Calculated properties

According to harmonic transition-state theory on RPBE//rev-vdW-DF2, the reaction Rh(cod)(Cp)* → Rh(cyclo[CH2CH2CHCHCH2CHCHCH])(Cp)* + H* on Rh(111) precovered with 5.1 O per nm² (1.57 nm² cell, cod: 1,5-cyclooctadiene) (remark: may be too fast, as any rise to the separated fragments isn't counted; the reactant is unbound in this method, so this means little) has a log10(k1/s⁻¹), forward step, T = 200 °C of 10.0, a log10(k1/s⁻¹), forward step, T = 300 °C of 10.6 and a log10(k1/s⁻¹), forward step, T = 400 °C of 11.1.